DFT results

LDA gives the (110) surface of Heusler TiCo2Sn (Fm-3m) (4.2 Å film) a magnetic moment of 0.00 Bohr magnetons per atom.